Relaxed structures from a DFT study of interstitial H at the P core of the Lomer edge dislocation in GaP (F-43m)

They can include metastable forms and reference structures, such as a clean host or a free molecule. Learned potentials proposed many of the starting structures, and made any amorphous part.

The defect in the dipole's cell (Ga280HP280, charge +1), relaxed in r2SCAN:
561
Lattice="19.1433 -19.3605 -1.9294 19.1434 19.3605 1.9258 0 0 15.4207" pbc="T T T"
Ga 19.162 -17.3 -0.005
P 17.36 -15.864 -0.005
P 21.18 -15.92 -0.005
Ga 19.662 -11.77 -0.005
Ga 23.498 -11.811 -0.005
Ga 15.916 -11.666 -0.004
Ga 12.147 -11.508 -0.004
P 25.495 -10.466 -0.004
P 21.599 -10.391 -0.005
P 14.079 -10.258 -0.005
P 17.826 -10.329 -0.005
P 10.209 -10.249 -0.001
Ga 8.282 -6.414 0.001
Ga 12.127 -6.414 -0.004
Ga 15.888 -6.303 -0.006
Ga 19.616 -6.218 -0.004
Ga 23.47 -6.208 -0.003
Ga 27.402 -6.136 -0.003
Ga 31.32 -6.141 -0.002
P 10.208 -5.167 -0.001
P 6.452 -5.023 0.002
P 13.961 -5.019 -0.005
P 17.674 -4.837 -0.003
P 21.487 -4.823 -0.003
P 25.375 -4.778 -0.003
P 33.343 -4.775 -0.002
P 29.367 -4.68 -0.003
H 29.402 -1.505 -0.003
Ga 8.981 -1.199 -0.001
Ga 11.407 -1.201 -0.002
Ga 27.877 -1.03 -0.003
Ga 5.308 -0.791 0
Ga 15.091 -0.791 -0.002
Ga 1.455 -0.713 -0.001
Ga 18.95 -0.703 -0.001
Ga 35.851 -0.662 -0.004
Ga 22.894 -0.586 -0.001
Ga 31.827 -0.597 -0.003
P 18.779 -18.645 1.924
Ga 21.396 -14.554 1.923
Ga 17.583 -14.506 1.922
P 23.407 -13.209 1.922
P 19.543 -13.137 1.922
P 15.841 -12.985 1.926
Ga 10.208 -8.961 1.926
Ga 14.078 -8.966 1.922
Ga 17.838 -8.991 1.922
Ga 21.612 -9 1.923
Ga 25.493 -9.032 1.924
P 8.273 -7.701 1.929
P 12.148 -7.701 1.924
P 15.954 -7.619 1.922
P 19.703 -7.587 1.923
P 23.541 -7.616 1.924
P 27.423 -7.577 1.926
Ga 10.194 -3.892 1.926
Ga 6.556 -3.715 1.931
Ga 13.845 -3.71 1.921
Ga 17.485 -3.481 1.924
Ga 21.32 -3.437 1.919
Ga 25.242 -3.369 1.916
Ga 33.478 -3.375 1.928
P 8.445 -2.439 1.925
P 11.955 -2.44 1.926
P 4.903 -2.129 1.927
P 15.508 -2.127 1.926
P 19.3 -2.059 1.923
P 23.17 -2.013 1.907
P 35.554 -2.032 1.922
P 31.553 -1.95 1.944
Ga 7.856 1.826 1.925
Ga 12.538 1.822 1.929
Ga 3.879 2.012 1.925
Ga 16.518 2.011 1.928
Ga 20.381 2.067 1.921
Ga 24.106 2.146 1.861
Ga 34.52 2.117 1.91
Ga 27.669 2.545 1.919
Ga 31.006 2.598 1.93
P 10.202 2.973 1.927
P 5.988 3.322 1.924
P 14.412 3.316 1.931
P 18.361 3.442 1.931
P 22.155 3.538 1.941
P 25.737 3.77 1.929
P 32.951 3.788 1.929
P 29.322 4.109 1.922
Ga 8.27 7.409 1.926
Ga 12.142 7.408 1.928
Ga 16.055 7.546 1.93
Ga 19.887 7.593 1.933
Ga 23.643 7.689 1.927
Ga 27.41 7.855 1.925
P 10.207 8.871 1.927
P 14.063 8.891 1.929
P 17.953 8.969 1.931
P 21.733 9.025 1.93
P 25.48 9.104 1.928
Ga 16.096 13.149 1.928
Ga 19.95 13.135 1.928
Ga 23.67 13.051 1.93
P 18.08 14.531 1.927
P 21.888 14.519 1.927
Ga 29.376 -3.284 1.973
P 27.228 -2.029 2.01
Ga 19.662 -11.77 3.85
Ga 12.147 -11.507 3.85
P 21.599 -10.391 3.85
P 14.079 -10.257 3.85
Ga 15.887 -6.303 3.849
Ga 19.616 -6.217 3.849
P 21.487 -4.82 3.847
P 25.368 -4.777 3.849
Ga 18.966 -0.711 3.85
Ga 22.864 -0.666 3.842
Ga 35.86 -0.67 3.849
Ga 26.793 -0.577 3.845
P 20.786 0.719 3.848
P 24.664 0.812 3.82
P 34.042 0.792 3.849
P 30.475 1.297 3.847
Ga 25.658 5.091 3.847
Ga 29.343 5.362 3.845
P 31.278 6.572 3.848
Ga 19.163 -17.301 3.851
P 17.362 -15.864 3.851
P 21.18 -15.92 3.85
Ga 23.498 -11.811 3.85
Ga 15.917 -11.664 3.852
P 25.495 -10.467 3.852
P 17.826 -10.329 3.851
P 10.21 -10.248 3.854
Ga 8.282 -6.414 3.856
Ga 12.127 -6.414 3.851
Ga 23.468 -6.211 3.852
Ga 31.335 -6.161 3.869
Ga 27.389 -6.144 3.859
P 10.209 -5.167 3.854
P 6.452 -5.022 3.858
P 13.961 -5.019 3.85
P 17.673 -4.837 3.851
P 33.345 -4.782 3.854
P 29.38 -4.72 3.884
Ga 8.983 -1.198 3.854
Ga 11.41 -1.2 3.853
Ga 5.308 -0.791 3.855
Ga 15.1 -0.791 3.852
Ga 1.456 -0.714 3.854
Ga 31.921 -0.581 3.851
P 7.416 0.504 3.852
P 12.992 0.498 3.857
P 3.509 0.666 3.853
P 16.905 0.664 3.855
P 28.234 1.294 3.854
Ga 10.204 4.445 3.855
Ga 6.152 4.708 3.852
Ga 14.252 4.704 3.858
Ga 18.153 4.805 3.858
Ga 21.956 4.87 3.865
Ga 33.048 5.101 3.854
P 8.247 5.959 3.854
P 12.162 5.958 3.856
P 16.143 6.147 3.859
P 20 6.233 3.865
P 23.721 6.371 3.858
P 27.415 6.579 3.855
Ga 10.211 10.317 3.856
Ga 14.071 10.324 3.856
Ga 17.947 10.358 3.858
Ga 21.722 10.363 3.858
Ga 25.48 10.394 3.855
P 16.021 11.742 3.856
P 23.605 11.738 3.857
P 12.146 11.779 3.857
P 19.859 11.767 3.857
Ga 18.262 15.908 3.853
Ga 22.076 15.876 3.854
P 20.263 17.297 3.853
P 18.778 -18.645 5.779
Ga 21.395 -14.554 5.778
Ga 17.584 -14.506 5.778
P 23.407 -13.21 5.777
P 19.543 -13.137 5.777
P 15.838 -12.989 5.779
Ga 10.209 -8.96 5.781
Ga 14.077 -8.967 5.778
Ga 17.838 -8.989 5.777
Ga 21.61 -9.001 5.778
Ga 25.489 -9.037 5.781
P 8.274 -7.7 5.784
P 12.148 -7.7 5.779
P 15.953 -7.619 5.777
P 19.703 -7.586 5.777
P 23.539 -7.618 5.779
P 27.419 -7.582 5.784
Ga 10.194 -3.892 5.782
Ga 6.556 -3.714 5.787
Ga 13.845 -3.71 5.776
Ga 17.483 -3.482 5.778
Ga 21.308 -3.45 5.777
Ga 25.237 -3.379 5.777
Ga 33.47 -3.38 5.779
Ga 29.354 -3.245 5.778
P 8.445 -2.438 5.78
P 11.955 -2.44 5.782
P 4.902 -2.129 5.782
P 15.508 -2.127 5.781
P 19.299 -2.061 5.78
P 23.161 -2.028 5.777
P 35.548 -2.033 5.778
P 27.159 -1.931 5.779
P 31.546 -1.932 5.78
Ga 7.856 1.825 5.78
Ga 12.545 1.82 5.783
Ga 3.88 2.011 5.781
Ga 16.531 2.008 5.782
Ga 20.401 2.056 5.778
Ga 24.187 2.11 5.765
Ga 34.524 2.12 5.776
Ga 27.701 2.574 5.779
Ga 31.001 2.574 5.776
P 10.205 2.972 5.782
P 5.988 3.321 5.779
P 14.421 3.314 5.785
P 18.38 3.435 5.784
P 22.201 3.497 5.781
P 25.76 3.776 5.78
P 32.944 3.777 5.779
P 29.351 4.123 5.778
Ga 8.27 7.407 5.782
Ga 12.144 7.406 5.784
Ga 16.058 7.544 5.786
Ga 19.889 7.592 5.791
Ga 23.645 7.692 5.784
Ga 27.412 7.857 5.782
P 10.208 8.868 5.783
P 14.064 8.89 5.784
P 17.955 8.969 5.788
P 21.734 9.026 5.786
P 25.481 9.106 5.784
Ga 16.101 13.146 5.784
Ga 19.951 13.136 5.784
Ga 23.67 13.053 5.785
P 18.081 14.531 5.782
P 21.888 14.52 5.782
Ga 19.163 -17.301 7.707
P 17.362 -15.864 7.706
P 21.18 -15.92 7.706
Ga 19.661 -11.771 7.705
Ga 23.496 -11.814 7.706
Ga 15.917 -11.664 7.704
Ga 12.147 -11.507 7.71
P 25.493 -10.471 7.707
P 21.598 -10.392 7.705
P 14.079 -10.257 7.707
P 17.827 -10.328 7.704
P 10.21 -10.248 7.709
Ga 8.282 -6.414 7.712
Ga 12.127 -6.413 7.707
Ga 15.886 -6.303 7.704
Ga 19.613 -6.219 7.706
Ga 23.464 -6.213 7.707
Ga 27.384 -6.139 7.707
Ga 31.322 -6.142 7.708
P 10.208 -5.167 7.709
P 6.452 -5.022 7.713
P 13.961 -5.018 7.706
P 17.673 -4.837 7.707
P 21.484 -4.824 7.708
P 25.365 -4.776 7.707
P 33.341 -4.777 7.708
P 29.354 -4.671 7.708
Ga 8.983 -1.198 7.709
Ga 11.411 -1.2 7.708
Ga 5.308 -0.792 7.71
Ga 15.101 -0.791 7.708
Ga 1.455 -0.714 7.71
Ga 18.965 -0.714 7.709
Ga 22.853 -0.671 7.709
Ga 35.86 -0.671 7.706
Ga 26.79 -0.585 7.708
Ga 31.912 -0.581 7.707
P 7.416 0.504 7.707
P 12.994 0.497 7.713
P 3.508 0.666 7.708
P 16.907 0.663 7.712
P 20.786 0.716 7.71
P 24.669 0.793 7.709
P 34.039 0.789 7.706
P 28.231 1.294 7.707
P 30.472 1.297 7.707
Ga 10.206 4.443 7.709
Ga 6.152 4.707 7.707
Ga 14.257 4.702 7.712
Ga 18.162 4.799 7.712
Ga 21.978 4.847 7.711
Ga 25.661 5.091 7.709
Ga 33.044 5.095 7.706
Ga 29.352 5.366 7.707
P 8.248 5.957 7.708
P 12.165 5.955 7.71
P 16.151 6.142 7.712
P 20.017 6.218 7.713
P 23.725 6.37 7.711
P 27.42 6.576 7.708
P 31.284 6.577 7.706
Ga 10.209 10.312 7.712
Ga 14.075 10.317 7.716
Ga 17.947 10.359 7.713
Ga 21.723 10.364 7.713
Ga 25.481 10.397 7.711
P 16.021 11.741 7.712
P 23.605 11.74 7.712
P 12.149 11.768 7.72
P 19.859 11.767 7.711
Ga 18.259 15.906 7.709
Ga 22.074 15.876 7.71
P 20.261 17.296 7.708
P 18.779 -18.645 9.635
Ga 21.395 -14.554 9.634
Ga 17.583 -14.506 9.635
P 23.406 -13.21 9.633
P 19.543 -13.137 9.633
P 15.841 -12.984 9.631
Ga 10.208 -8.961 9.637
Ga 14.078 -8.966 9.634
Ga 17.838 -8.99 9.633
Ga 21.61 -9.001 9.633
Ga 25.489 -9.037 9.632
P 8.273 -7.702 9.639
P 12.147 -7.701 9.635
P 15.954 -7.618 9.632
P 19.703 -7.586 9.635
P 23.539 -7.618 9.634
P 27.419 -7.582 9.631
Ga 10.194 -3.892 9.637
Ga 6.556 -3.714 9.642
Ga 13.845 -3.71 9.632
Ga 17.483 -3.482 9.635
Ga 21.308 -3.45 9.638
Ga 25.237 -3.379 9.638
Ga 33.47 -3.38 9.637
Ga 29.354 -3.245 9.637
P 8.445 -2.438 9.635
P 11.955 -2.44 9.637
P 4.902 -2.129 9.638
P 15.508 -2.127 9.637
P 19.299 -2.061 9.638
P 23.161 -2.028 9.64
P 35.548 -2.033 9.635
P 27.159 -1.931 9.637
P 31.546 -1.932 9.634
Ga 7.856 1.825 9.636
Ga 12.545 1.82 9.639
Ga 3.88 2.011 9.636
Ga 16.531 2.008 9.64
Ga 20.401 2.056 9.642
Ga 34.524 2.12 9.635
Ga 27.701 2.574 9.636
Ga 31.001 2.574 9.638
P 10.205 2.972 9.637
P 5.988 3.321 9.635
P 14.421 3.313 9.641
P 18.38 3.435 9.641
P 22.201 3.497 9.641
P 25.76 3.776 9.638
P 32.944 3.777 9.633
P 29.351 4.123 9.636
Ga 8.269 7.404 9.636
Ga 12.144 7.403 9.637
Ga 16.061 7.539 9.639
Ga 19.89 7.591 9.635
Ga 23.646 7.691 9.638
Ga 27.412 7.856 9.635
P 10.207 8.864 9.637
P 14.069 8.881 9.638
P 17.956 8.967 9.637
P 21.735 9.025 9.639
P 25.482 9.106 9.637
Ga 16.098 13.146 9.638
Ga 19.95 13.136 9.639
Ga 23.67 13.053 9.641
P 18.079 14.531 9.637
P 21.887 14.52 9.638
Ga 24.187 2.11 9.654
Ga 31.336 -6.162 11.547
P 29.381 -4.72 11.531
Ga 19.162 -17.3 11.563
P 17.36 -15.864 11.562
P 21.18 -15.92 11.561
Ga 19.662 -11.77 11.561
Ga 23.497 -11.811 11.561
Ga 15.916 -11.665 11.561
Ga 12.147 -11.507 11.564
P 25.494 -10.467 11.562
P 21.599 -10.391 11.561
P 14.079 -10.258 11.562
P 17.826 -10.329 11.56
P 10.209 -10.249 11.564
Ga 8.282 -6.415 11.567
Ga 12.127 -6.414 11.562
Ga 15.887 -6.303 11.559
Ga 19.616 -6.217 11.563
Ga 23.468 -6.211 11.561
Ga 27.389 -6.144 11.556
P 10.208 -5.167 11.564
P 6.452 -5.023 11.568
P 13.961 -5.019 11.561
P 17.673 -4.837 11.563
P 21.487 -4.821 11.568
P 25.368 -4.777 11.566
P 33.346 -4.783 11.561
Ga 8.983 -1.198 11.565
Ga 11.411 -1.2 11.563
Ga 5.308 -0.792 11.565
Ga 15.1 -0.791 11.564
Ga 1.456 -0.714 11.565
Ga 18.966 -0.711 11.568
Ga 22.864 -0.666 11.575
Ga 35.86 -0.67 11.563
Ga 26.793 -0.577 11.571
Ga 31.921 -0.581 11.563
P 7.416 0.504 11.562
P 12.992 0.498 11.569
P 3.509 0.666 11.564
P 16.905 0.665 11.569
P 20.786 0.719 11.573
P 24.664 0.812 11.599
P 34.042 0.792 11.563
P 28.234 1.294 11.561
P 30.476 1.297 11.567
Ga 10.204 4.444 11.565
Ga 6.151 4.707 11.563
Ga 14.253 4.703 11.567
Ga 18.154 4.803 11.567
Ga 21.956 4.87 11.558
Ga 25.658 5.091 11.571
Ga 33.048 5.102 11.557
Ga 29.343 5.362 11.57
P 8.246 5.957 11.564
P 12.162 5.956 11.566
P 16.145 6.145 11.568
P 20.001 6.232 11.561
P 23.721 6.371 11.564
P 27.415 6.579 11.562
P 31.278 6.572 11.564
Ga 10.209 10.312 11.562
Ga 14.075 10.316 11.56
Ga 17.948 10.356 11.565
Ga 21.723 10.362 11.567
Ga 25.48 10.394 11.566
P 16.022 11.739 11.564
P 23.605 11.738 11.567
P 12.15 11.767 11.555
P 19.859 11.766 11.566
Ga 18.259 15.906 11.565
Ga 22.074 15.876 11.566
P 20.261 17.296 11.564
Ga 29.376 -3.284 13.442
P 27.228 -2.029 13.406
P 18.779 -18.645 13.49
Ga 21.396 -14.553 13.489
Ga 17.584 -14.506 13.489
P 23.407 -13.208 13.488
P 19.543 -13.137 13.488
P 15.839 -12.987 13.489
Ga 10.208 -8.962 13.492
Ga 14.078 -8.966 13.488
Ga 17.838 -8.991 13.488
Ga 21.612 -9 13.489
Ga 25.493 -9.032 13.49
P 8.272 -7.702 13.494
P 12.147 -7.701 13.49
P 15.954 -7.619 13.488
P 19.703 -7.587 13.489
P 23.541 -7.616 13.49
P 27.423 -7.577 13.489
Ga 10.194 -3.892 13.492
Ga 6.556 -3.715 13.497
Ga 13.845 -3.71 13.487
Ga 17.485 -3.48 13.49
Ga 21.32 -3.437 13.497
Ga 25.242 -3.369 13.5
Ga 33.478 -3.375 13.487
P 8.445 -2.439 13.49
P 11.955 -2.44 13.492
P 4.903 -2.129 13.493
P 15.508 -2.127 13.493
P 19.3 -2.059 13.496
P 23.17 -2.013 13.51
P 31.553 -1.95 13.47
P 35.554 -2.032 13.491
Ga 7.856 1.825 13.491
Ga 12.538 1.821 13.494
Ga 3.879 2.012 13.492
Ga 16.519 2.011 13.494
Ga 20.382 2.067 13.5
Ga 34.52 2.117 13.501
Ga 27.669 2.545 13.496
Ga 31.006 2.599 13.484
P 10.202 2.973 13.493
P 5.988 3.321 13.49
P 14.412 3.316 13.496
P 18.362 3.441 13.495
P 22.155 3.538 13.482
P 25.737 3.77 13.489
P 32.951 3.788 13.483
P 29.322 4.109 13.493
Ga 8.269 7.407 13.492
Ga 12.142 7.406 13.492
Ga 16.055 7.545 13.494
Ga 19.887 7.593 13.493
Ga 23.643 7.688 13.495
Ga 27.41 7.855 13.492
P 10.207 8.869 13.492
P 14.063 8.89 13.493
P 17.953 8.969 13.494
P 21.733 9.025 13.495
P 25.48 9.104 13.493
Ga 16.101 13.145 13.491
Ga 19.951 13.135 13.494
Ga 23.67 13.051 13.495
P 18.081 14.531 13.493
P 21.888 14.519 13.493
Ga 24.106 2.146 13.558
P 7.415 0.504 15.418
P 12.986 0.499 15.423
P 3.509 0.666 15.419
P 16.891 0.667 15.422
P 20.76 0.724 15.421
P 34.022 0.782 15.416
P 24.662 0.876 15.42
P 28.245 1.275 15.418
P 30.492 1.352 15.417
Ga 10.203 4.445 15.42
Ga 6.152 4.708 15.418
Ga 14.25 4.705 15.423
Ga 18.149 4.807 15.423
Ga 21.951 4.871 15.422
Ga 25.659 5.084 15.419
Ga 33.045 5.099 15.416
Ga 29.343 5.359 15.418
P 8.246 5.959 15.42
P 12.161 5.959 15.421
P 16.14 6.148 15.424
P 19.997 6.235 15.423
P 23.721 6.368 15.421
P 27.415 6.577 15.419
P 31.277 6.571 15.416
Ga 10.21 10.317 15.419
Ga 14.07 10.323 15.421
Ga 17.946 10.358 15.422
Ga 21.722 10.362 15.423
Ga 25.48 10.394 15.421
P 16.021 11.742 15.421
P 23.605 11.738 15.422
P 12.146 11.779 15.419
P 19.858 11.766 15.421
Ga 18.262 15.907 15.42
Ga 22.076 15.875 15.421
P 20.264 17.296 15.419
